First-principles data

Formula	Symmetry	Case	Functional	Remark	Result	experimental value
gas-phase ligand exchange Cu(dmap)2 + Al(CH3)2Cl → Cu(dmap)Cl + Al(dmap)(CH3)2	-	dmap: 1-dimethylamino-2-propoxide	transition-state theory with Eckart tunneling on PW6B95-D3(BJ)//ωB97X-D3(BJ)	not checked against measurements; in ωB97M-V at 300 °C it's limited by collisions, so only an upper bound; overstated, as the saddle lies below the reactants; the pair may be trapped as a complex	log10 rate constant (cm3 molecule-1 s-1, 100 °C, high-P limit) -9.6; log10 rate constant (cm3 molecule-1 s-1, 200 °C, high-P limit) -9.5; log10 rate constant (cm3 molecule-1 s-1, 300 °C, high-P limit) -9.5; log10 rate constant (cm3 molecule-1 s-1, 400 °C, high-P limit) -9.5	-
TaN	P-62m	(10-11) surface, ε-phase structure, 17.1 Å slab, relaxed in the 1×1 cell, cut between atomic planes 0.53 Å apart, with N outermost on both sides	DFT (r2SCAN)	r2SCAN probably overstates the clean faces' magnetism	electron work function 4.0 eV	TaN (phase not stated): work function 4.3 eV (film, approximate, gate metal)
diamond cubic Si	Fd-3m	interstitial Mg, charge +1, spin 1/2, about Td symmetry, nucleus: Si with 4 Si at 2.35 to 2.36 Å, 9.74 Å from the atom with the most spin, mean of 12 alike	DD-PBE0 on HSE06 geometries	probably depends on the cell's size; sensitive to the k-mesh	spin density integrated over the atom's Voronoi cell 0.005 electrons	-
initially bare AlN(10-10), after adsorbing 9.7 HBr per nm²	-	removal of one surface atom as NH3(g), 0.93 nm² cell	RPBE//r²SCAN+rVV10	not checked against measurements; a rebuilt layer, which a real surface needn't reach; an upper bound	minimum removal energy over the sites sampled, any ligands coming from the surface 2.35 eV	-
non-crystalline HfO2 on top of a single WSe2 monolayer	-	Hf atom (bonded to 6 O at 1.97 to 2.29 Å; 3.3 Å from the defect's centre; 3.2 Å into the amorphous HfO2 from the interface) at an O vacancy with added F (charge +1; 0.5 Å into the amorphous HfO2 from the interface) in a stack	r²SCAN ΔSCF on HSE06+D3(BJ) geometries	atoms' shifts narrowly missed their lab check; one small model of the interface; includes a wider rearrangement of the stack; atoms move off their sites; the frozen core made Hf's shifts 21% too large in test molecules	Hf 4f binding energy shift relative to the average inside the defect-free amorphous HfO2 -0.21 eV	-
BP (F-43m) with Te on 1.56% of the P sites (6.7×10²⁰ cm⁻³)	-	periodic array of neutral dopants, at the undoped r2SCAN lattice, no spin-orbit coupling	TASK on r²SCAN geometries	not checked against measurements	ratio of free-electron concentration to dopant concentration 1	-
bixbyite In2O3	Ia-3	Hf on In's site next to interstitial F, charge 0, on the In site with 6 O at 2.13 to 2.23 Å, atom: F with 1 Hf at 2.10 Å, 2 In at 2.21 to 2.27 Å and 6 O at 2.35 to 2.69 Å, part of the defect	r²SCAN ΔSCF	such values missed their lab check, which had only other elements	F 1s BE shift referenced to the fluorine-on-oxygen defect with charge +1 -1.20 eV; F 1s BE shift due to initial-state effects, relative to the F-on-O defect at q = +1 -1.44 eV; F 1s XPS shift due to final-state effects (referenced to fluorine substituting for oxygen in the +1 charge state) 0.24 eV	-
a bilayer of GaSe-type GaInSe2 (Se-Ga-In-Se from the bottom) in AbbA CbbC stacking	-	sites lettered from the bottom, anions in capitals	HSE06 on r²SCAN+rVV10 geometries	not checked against measurements	E_VBM relative to the top-surface vacuum level, at k = Γ + 0.18(K − Γ) -6.309 eV; projected weight of the highest-energy valence band state on layer 1 from the bottom 34 %; projected weight of the highest-energy valence band state on layer 2 from the bottom 66 %; conduction band minimum at Γ relative to the top vacuum level -4.465 eV; proportion of the conduction-band-edge state localised in layer 1 from the bottom 71 %; proportion of the conduction-band-edge state localised in layer 2 from the bottom 29 %	-